Compound  Space group  System  Theory  Remark  Result
InN  P42/mnm  -  mTASK  -  hole mass (harmonic mean over directions) 0.166 m_e
CsCl-type CsBr  Pm-3m  -  EV93  doubtful  hole mass (harmonic mean over directions) 1.577 m_e
Sr2BiSbO6  R-3  -  rSCAN  -  hole mass (harmonic mean over directions) 1.049 m_e
C8H4Cl2N2  C2/c  -  LDA  doubtful  hole mass (harmonic mean over directions) 1.934 m_e
Sr2MgH6  P-3m1  +2% uniaxial strain along [11-20], other dimensions held  HSE06  doubtful  hole mass (harmonic mean over directions) 0.525 m_e
InGa3Al4N8  P3m1  at 3 GPa  GLLB-SC  -  hole mass (harmonic mean over directions) 0.827 m_e
Sn3SbO4F3  R3  -  PBEsol  -  hole mass (harmonic mean over directions) 2.218 m_e
C6H6IP  P21/m  -0.8% uniaxial strain along [010]  r2SCAN+D3(BJ)  doubtful  hole mass (harmonic mean over directions) 2.959 m_e
C4H2N4S4  C2/c  -  r2SCAN+D3(BJ)-ATM  doubtful  hole mass (harmonic mean over directions) 3.322 m_e
C10H12P2O8S2  P-1  -  rVV10  doubtful  hole mass (harmonic mean over directions) 4.049 m_e
CH3Cl3Sn  Pnma  at 6 GPa  LDA  -  hole mass (harmonic mean over directions) 1.306 m_e
SnGe5SeTe5  Cm  +3% uniaxial strain along [001], other dimensions held  PBEsol  doubtful: the gap is so narrow that the bands may be inverted  hole mass (harmonic mean over directions) 0.094 m_e
C4H5N3O5  P-1  -  HSE06+D3(BJ)  doubtful  hole mass (harmonic mean over directions) 3.844 m_e
RbKLiP  P21/m  -  LDA  doubtful  hole mass (harmonic mean over directions) 3.637 m_e
SnO2  Ama2  -  optB88-vdW  doubtful  hole mass (harmonic mean over directions) 6.512 m_e
BiO2  C2/c  -  LDA  doubtful  hole mass (harmonic mean over directions) 2.000 m_e
K2Ga2IBr5  P1  -  r²SCAN  -  hole mass (harmonic mean over directions) 1.440 m_e; shear modulus (Hill average) 4.08 GPa; Young's modulus (Hill average) 10.98 GPa; Poisson's ratio (Hill average) 0.345; longitudinal speed of sound in a polycrystal 2.204 km/s
C5H7N11O6  P-1  at 2 GPa  optB88-vdW  doubtful  hole mass (harmonic mean over directions) 9.085 m_e
TiSn3O8  Immm  +2% biaxial strain in the (001) plane  PBEsol  -  hole mass (harmonic mean over directions) 1.590 m_e; mean in-plane stress, positive in tension 9.515 GPa
B2PAs  R3m  -1.2% biaxial strain in the (10-10) plane  PBEsol  -  hole mass (harmonic mean over directions) 0.254 m_e; energy relative to the unstrained cell 4.643 meV/atom; mean in-plane stress, positive in tension -4.932 GPa
C18H4F4N4S4  P-1  at 1 GPa  rVV10  -  hole mass (harmonic mean over directions) 1.609 m_e
ZrMo2O8  C2/m  +0.8% uniaxial strain along [001]  rev-vdW-DF2  -  hole mass (harmonic mean over directions) 2.581 m_e; energy relative to the unstrained cell -0.153 meV/atom; uniaxial stress, positive in tension 0.055 GPa
TiNiGe half-Heusler  -  -  r²SCAN  -  hole mass (harmonic mean over directions) 0.799 m_e
S  P21/c  at 4 GPa  vdW-DF  -  hole mass (harmonic mean over directions) 1.109 m_e
Pb2GeO4  Pnma  -  r²SCAN  -  hole mass (harmonic mean over directions) 1.503 m_e
RaCaScSbO6  F-43m  -  HSE06  doubtful  hole mass (harmonic mean over directions) 1.217 m_e
Rb2PdS2  Cmc21  -  PBEsol  doubtful  hole mass (harmonic mean over directions) 1.725 m_e
C14H24Sn2  C2/m  -  MVS  doubtful  hole mass (harmonic mean over directions) 9.040 m_e
Hf2GeSiO8  P2/m  on the lattice of Hf2SnSiO8  TPSS  -  hole mass (harmonic mean over directions) 1.770 m_e
BeAg2F4  I-42m  -  SCAN  doubtful  hole mass (harmonic mean over directions) 2.166 m_e
n = 3 Ruddlesden–Popper Sr4Ti3O10  -  at 3 GPa  r²SCAN  -  hole mass (harmonic mean over directions) 1.472 m_e
AlBN2  P-4m2  -  PBEsol  doubtful  hole mass (harmonic mean over directions) 0.891 m_e